DFT results

| compound | symmetry | functional | elastic constant C44 [GPa] | Poisson's ratio (Hill average) | longitudinal speed of sound in a polycrystal [km/s] | transverse speed of sound in a polycrystal [km/s] | elastic Debye temperature [K] |
|---|---|---|---|---|---|---|---|
| YScGaN$_3$ | P3m1 | SevenNet-0+D3(BJ) (machine-learned potential) | 91.62 | 0.341 | 7.271 | 3.574 | 525.7 |